DFT results

Q: What does HSE06 give for a Ta_Zr-Sc_Zr pair in monoclinic ZrO2 in P21/c, No. 14 (charge -1, spin 1/2, about C1 symmetry, nucleus: Sc with 7 O at 2.07 to 2.36 Å, part of the defect, 3.27 Å from the atom with the most spin) (remark: not checked against measurements)?
A: The ⁴⁵Sc quadrupolar coupling constant CQ is -9.67 MHz and the EFG asymmetry parameter η is 0.34.

Q: What does DD-PBE0 on HSE06 geometries give for Sc on Ga's site next to Zn on Ga's site in wurtzite GaN in P63mc (charge 0, spin 1/2, about Cs symmetry, nucleus: Sc with 4 N at 2.06 Å, part of the defect, 5.05 Å from the atom with the most spin) (remark: not checked against measurements)?
A: The ⁴⁵Sc quadrupolar coupling constant CQ is -5.08 MHz.

Q: What does DD-PBE0 on HSE06 geometries give for O on C's site next to Sc on Si's site in 4H-SiC in P63mc (4H polytype, charge 0, spin 1/2, on the hexagonal site of C and the quasi-cubic site of Si, about C1 symmetry, nucleus: Sc with 1 O at 2.05 Å and 3 C at 2.11 to 2.15 Å, part of the defect, 3.05 Å from the atom with the most spin) (remark: not checked against measurements)?
A: The ⁴⁵Sc quadrupolar coupling constant CQ is 14.0 MHz.